* reconstructed amorphous Al2O3 with F, recoil ejection of O from the surface, single trajectory, O bonded to 2 Al atoms of the slab and 2.28 Å lower than the highest atom, given 10.96 eV of kinetic energy along the outward normal, 1.11 nm² supercell, T = 0 K: r2SCAN molecular dynamics (remark: a learned potential made the glass) mag. moment on the O (atomic spheres, 4.78 fs) 0.00 μB, mag. moment on the O (atomic spheres, 10.21 fs) 0.00 μB, mag. moment on the O (atomic spheres, 15.92 fs) 0.00 μB, mag. moment on the O (atomic spheres, 25.48 fs) 1.20 μB, mag. moment on the O (atomic spheres, 38.09 fs) 1.34 μB, mag. moment on the O (atomic spheres, 57.62 fs) 1.46 μB